formula, symmetry, system, functional, remark, result
ordered Zr0.5Ti0.5Si2, #12, ε_biax = -0.5% in the (010) plane, DFT-r2SCAN, -, lattice parameter a 14.19 angstrom; b-axis length 3.628 angstrom; unit cell dimension c 7.195 angstrom; theoretical density 4.510 g/cc; average nearest-neighbor distance ⟨d_NN⟩ 2.511 angstrom; shortest Si–neighbor distance in the first coordination shell 2.330 angstrom
GeHfO6Sr2, #225, -, PBE+U, doubtful, harmonic mean of the directional hole effective masses 1.152 m_e